First-principles data

Within derived from the RPA on formation and cohesion (on r²SCAN's orbitals), tetragonal H6LaY2 (P4/mmm) is found to have a formation energy per H atom by the RPA of -1.08 eV.